Simulation summary

With r2SCAN+rVV10, we obtain for monoclinic lanthanum cobalt sulfide La12Co5S in C2/m a calculated band gap of 0.0 eV.

Calculations on trigonal HgSb4Se7 in P-3m1 with r2SCAN+rVV10 yield a volume of 26 Å³/atom.

With r²SCAN, we obtain for tetragonal HfZrIr4Zn2 intermetallic in P4/mmm a mean Bader charge (Hf) of 1.84 e, a mean Bader charge (Zr) of 1.81 e, a mean Bader charge (Ir) of -1.16 e and a mean Bader charge (Zn) of 0.49 e.

With r²SCAN, we obtain for tetragonal WRh3Ga2 intermetallic in P4/mmm a nearest neighbours (Rh–Ga) of 2.59 Å and a nearest neighbours (W–Rh) of 2.74 Å.

Calculations on C5H4BrClCuN in P21/c with r2SCAN+rVV10 yield a field gradient Vzz (Cl) of 35.6 ×10²¹ V/m², a field gradient's asymmetry (Cl) of 0.09, a quadrupole coupling size (Cl) of 70.3 MHz and a highest NQR line (Cl) of 35.2 MHz.

Calculations on Mn2ZnGa in P4/mmm with r²SCAN yield an energy of formation of -0.2 eV/atom.

With r²SCAN, we obtain for monoclinic Li4GeRuO6 in C2 a mean spins with what they induce (Ru) of 2 μB.

With r2SCAN+rVV10, we obtain for monoclinic rubidium calcium beryllium selenide Rb2CaBe2Se4 in C2/m a mean Bader basin volume (Rb) of 27.9 Å³, a mean Bader basin volume (Ca) of 13.3 Å³, a mean Bader basin volume (Be) of 2.6 Å³ and a mean Bader basin volume (Se) of 38.3 Å³.

Calculations on LaCuZn2Al in Imm2 with r²SCAN yield a bulk modulus of 82 GPa.

Calculations on LaY2RhPd2Sn3 in Amm2 with r²SCAN yield a states at Fermi level with spin-orbit coupling of 0.42 per eV per atom.

With r²SCAN, we obtain for the 193Ir Mössbauer spectrum of tetragonal lanthanum manganese iridium germanide La2MnIr3Ge4 in P-4m2 a mean isomer shift against Ir metal of 0.37 mm/s.

With r2SCAN+rVV10, we obtain for tetragonal CaGeTe2 in P4/mmm an energy above hull of 82 meV/atom, a cohesive energy of 3.74 eV/atom, a density of 5.20 g/cm³ and a formation energy with spin-orbit coupling of -0.908 eV/atom.

Calculations on triclinic C9H11BO4 in P-1 with r2SCAN+rVV10 yield a distance to the next valence band of 0.01 eV.

With r²SCAN, we obtain for zircon-type lutetium orthovanadate in I41/amd a field gradient Vzz (Lu) of 13.3 ×10²¹ V/m², a field gradient's asymmetry (Lu) of 0.00, a quadrupole coupling size (Lu) of 1120 MHz, a highest NQR line (Lu) of 240 MHz, a field gradient Vzz (V) of -3.65 ×10²¹ V/m² and a field gradient's asymmetry (V) of 0.00.

Calculations on tetragonal PZT 50/50 in P4mm with r2SCAN + spin-orbit coupling yield a valence spin splitting of 13 meV, a valence spin splitting coefficient α of 0.39 eV Å and a conduction spin splitting of 0.00 meV.

Calculations on triclinic C2H9FeNO7P2 in P-1 with r2SCAN+U+rVV10 yield an electron density of states mass of 27 m_e, an effective density of conduction states at 300 K of 3.4e+21 per cm³, a distance to the next conduction band of its spin of 0.01 eV, a hole density of states mass of 19 m_e, an effective density of valence states at 300 K of 2.1e+21 per cm³ and a distance to the next valence band of its spin of 0.15 eV.

Calculations on Hf3TaFe8 in R3m with r²SCAN yield a resistivity times mean free path along worst axis of 16.2 ×10⁻¹⁶ Ω m² and a spin polarisation of current of 9 %.

Calculations on tetragonal YSbTe in I4/mmm with r2SCAN+rVV10 yield a colour CIELAB (L*) of 65, a colour CIELAB (a*) of -1, a colour CIELAB (b*) of -6 and a colour CIELAB (C*) of 6.

With r²SCAN, we obtain for Sc11Pt4Au9 in Cmmm a states at the Fermi level of 0.62 per eV per atom.

With r²SCAN, we obtain for hexagonal Pd6SiSb2 in P-62m an interband ε2 (3 eV) of 12 and an interband ε2 (5 eV) of 6.7.

Calculations on monoclinic VWMo intermetallic in C2/m with r²SCAN yield an elastic constant (C46) of -2.3 GPa.

With r²SCAN, we obtain for La3CoGaS7 in P63 a hole mass (in the ab plane) of 9.2 m_e and a hole mass (along c) of 1.8 m_e.

Calculations on monoclinic manganese vanadium selenide MnVSe4 in P2/m with r2SCAN+rVV10 yield a states at the Fermi level per eV per atom of its element (Mn 3d) of 0.13, a states at the Fermi level per eV per atom of its element (V 3d) of 0.90 and a states at the Fermi level per eV per atom of its element (Se 4p) of 0.27.

Calculations on Ni2NbAl in P63/mmc with r²SCAN yield a wavelength (dip in reflectance) of 460 nm and a reflectance (dip in reflectance) of 54 %.